rock-salt CaO, -0.8% uniaxial strain along [110]; rev-vdW-DF2; strain energy 0.540 meV per atom; uniaxial stress (+ tensile, − compressive) -1.549 GPa
delafossite AgInO2 in R-3m, -3% uniaxial strain along [11-20]; mBEEF; strain energy 6.484 meV per atom; uniaxial stress (+ tensile, − compressive) -4.242 GPa
wurtzite InP, +4.5% shear strain between [11-20] and [0001]; vdW-DF-cx; strain energy 4.109 meV per atom; shear stress τ 1.115 GPa
YAlO3 in R-3c, -1.2% biaxial strain in the (0001) plane; r²SCAN; strain energy 5.120 meV per atom; avg. in-plane stress (+ = tension) -6.515 GPa
In2O3 in R-3, +2.25% shear strain between [11-20] and [1-100]; GGA-PBEsol; strain energy 1.559 meV per atom; shear stress τ 1.646 GPa
WMo3Te8 in Imm2, -1.5% biaxial strain in the (010) plane; r2SCAN+rVV10; strain energy 5.786 meV per atom; avg. in-plane stress (+ = tension) -2.463 GPa
GaAl2N3 in I-4m2, +2.4% uniaxial strain along [100]; GGA-PBEsol; strain energy 5.411 meV per atom; uniaxial stress (+ tensile, − compressive) 6.687 GPa
ZrS3 in P21/m, +3% uniaxial strain along [010]; PET-OMat-S+D3(BJ) (machine-learned potential); strain energy 7.320 meV per atom; uniaxial stress (+ tensile, − compressive) 3.785 GPa
AgInAt4 in I-4, +0.8% biaxial strain in the (001) plane; GGA-PBEsol; strain energy 0.143 meV per atom; avg. in-plane stress (+ = tension) 0.077 GPa
Cd5SSeTe3 in R3m, -1.6% uniaxial strain along [0001]; LDA; strain energy 1.390 meV per atom; uniaxial stress (+ tensile, − compressive) -0.914 GPa
KClF6 in R-3, +2.25% uniaxial strain along [11-20], other dimensions held; GGA-PBEsol; strain energy 0.387 meV per atom; uniaxial stress (+ tensile, − compressive) 0.401 GPa
Cd5S4Se in Cm, +4.5% uniaxial strain along [010]; Stillinger-Weber (force field); strain energy 14.87 meV per atom; uniaxial stress (+ tensile, − compressive) 4.096 GPa
HfTiO4 in I41md, +3.6% uniaxial strain along [001], other dimensions held; r²SCAN; strain energy 21.79 meV per atom; uniaxial stress (+ tensile, − compressive) 16.14 GPa
delafossite ScCuO2 in R-3m, +1% biaxial strain in the (11-20) plane; optB88-vdW; strain energy 1.912 meV per atom; avg. in-plane stress (+ = tension) 3.083 GPa
Zn6S5Te in Cm, -1% uniaxial strain along [010]; GGA-PBEsol; strain energy 0.584 meV per atom; uniaxial stress (+ tensile, − compressive) -0.913 GPa
Ga4AlAs3Sb2 in R3m, +1.2% biaxial strain in the (10-10) plane; PET-OMAD-S+D3(BJ) (machine-learned potential); strain energy 2.554 meV per atom; avg. in-plane stress (+ = tension) 1.401 GPa